Computed values

Task: estimate the DD-r2SCAN result for the vacancy–vacancy complex (V_N–V_Si) in beta-silicon nitride (P6₃/m) (most favourable atomic arrangement for each defect charge) (remark: not checked against measurements).
Answer: min eig(P_ij), elastic dipole tensor, q = -1, E_F − E_VBM = 0 (positive for expansion) -24.9 eV, intermediate principal value of the elastic dipole tensor (positive = expansive) for charge state -1, Fermi level at the VBM -7.8 eV and largest elastic dipole eigenvalue at charge -1, Fermi energy at the valence-band maximum (positive if the lattice expands) -4.7 eV

Task: estimate the DD-r2SCAN result for the hydrogen–oxygen complex (Hᵢ–Oᵢ) in α-alumina (R3̄c) (most favourable atomic arrangement for each defect charge) (remark: not checked against measurements).
Answer: min eig(P_ij), elastic dipole tensor, q = -1, E_F − E_VBM = 0 (positive for expansion) 11.2 eV, intermediate principal value of the elastic dipole tensor (positive = expansive) for charge state -1, Fermi level at the VBM 18.3 eV and largest elastic dipole eigenvalue at charge -1, Fermi energy at the valence-band maximum (positive if the lattice expands) 34.7 eV

Task: estimate the HSEsol result for interstitial Hf in monoclinic HfO2 (P21/c) (in its lowest form at each charge) (remark: not checked against measurements).
Answer: min eig(P_ij), elastic dipole tensor, q = +2, E_F − E_VBM = 0 (positive for expansion) 8.4 eV, intermediate principal value of the elastic dipole tensor (positive = expansive) for charge state +2, Fermi level at the VBM 21.5 eV and largest elastic dipole eigenvalue at charge +2, Fermi energy at the valence-band maximum (positive if the lattice expands) 25.6 eV

Task: estimate the hybrid DFT (HSE06) result for N on C's site next to a vacancy of C in 3C-SiC (F-43m) (in the lowest form on its migration path) (remark: a rival form or path lies close; the pair may not be bound; not checked against measurements).
Answer: min eig(P_ij), elastic dipole tensor, q = +2, E_F − E_VBM = 0 (positive for expansion) -9.7 eV, intermediate principal value of the elastic dipole tensor (positive = expansive) for charge state +2, Fermi level at the VBM -9.5 eV and largest elastic dipole eigenvalue at charge +2, Fermi energy at the valence-band maximum (positive if the lattice expands) 1.3 eV

Q: What does DFT-PBEsol give for interstitial nitrogen (Nᵢ) in diamond cubic silicon (Fd3̄m) (at the global minimum of its migration energy profile) (remark: the same calculation in r2SCAN missed its lab check)?
A: The min eig(P_ij), elastic dipole tensor, q = -1, E_F − E_VBM = 0 (positive for expansion) is -0.1 eV, the intermediate principal value of the elastic dipole tensor (positive = expansive) for charge state -1, Fermi level at the VBM is 0.0 eV and the largest elastic dipole eigenvalue at charge -1, Fermi energy at the valence-band maximum (positive if the lattice expands) is 15.2 eV.

Q: What does hybrid DFT (HSE06) give for the silicon–hydrogen complex (Si_Ga–Hᵢ) in zinc-blende gallium phosphide (F4̄3m) (most favourable atomic arrangement for each defect charge) (remark: the pair may not be bound; not checked against measurements)?
A: The min eig(P_ij), elastic dipole tensor, q = +2, E_F − E_VBM = 0 (positive for expansion) is 3.2 eV, the intermediate principal value of the elastic dipole tensor (positive = expansive) for charge state +2, Fermi level at the VBM is 3.6 eV and the largest elastic dipole eigenvalue at charge +2, Fermi energy at the valence-band maximum (positive if the lattice expands) is 8.8 eV.

Q: What does HSEsol give for a vacancy on the indium sublattice (V_In) in IGZO (InGaZnO₄) (P2/m) (ordered cations, ground-state configuration in each charge state) (remark: not checked against measurements)?
A: The min eig(P_ij), elastic dipole tensor, q = -3, E_F − E_VBM = 0 (positive for expansion) is -0.8 eV, the intermediate principal value of the elastic dipole tensor (positive = expansive) for charge state -3, Fermi level at the VBM is 2.7 eV and the largest elastic dipole eigenvalue at charge -3, Fermi energy at the valence-band maximum (positive if the lattice expands) is 4.7 eV.

Q: What does hybrid DFT (HSE06) give for a vacancy on the tin sublattice (V_Sn) in rutile tin dioxide (most favourable atomic arrangement for each defect charge) (remark: the same atoms are lower as another defect; a doubtful state; the spin is unsure; not checked against measurements)?
A: The minimum principal component of the elastic dipole tensor for q = 0 (positive = expansive) is -5.4 eV, the intermediate eigenvalue of the elastic dipole tensor in charge state 0 (positive for lattice expansion) is 5.6 eV and the largest principal value of the elastic dipole tensor in charge state 0 (positive for lattice expansion) is 20.0 eV.